First-principles data

Compound  Symmetry  Case  Functional  Remark  Mean density of states in a window of roughly ±0.4 eV centred on E_F [states/eV per atom]
Al8Cu4Yb  Immm, No. 71  neutral Yb antisite on the Cu site (Yb(Cu)), 26-atom simulation cell  r²SCAN  doubtful  0.667
ordered TiPtS1.5Se2.5  Pm, No. 6  neutral vacant S site (Vac(S)) (site 1 of 3), 24-atom simulation cell  r²SCAN+D3(BJ)  -  0.349
In2Se  P63/mmc  -  GGA-PBEsol  -  0.343
Ga5MoSc2  I4mm, No. 107  neutral vacant Sc site (Vac(Sc)), 32-atom simulation cell  N12  -  0.435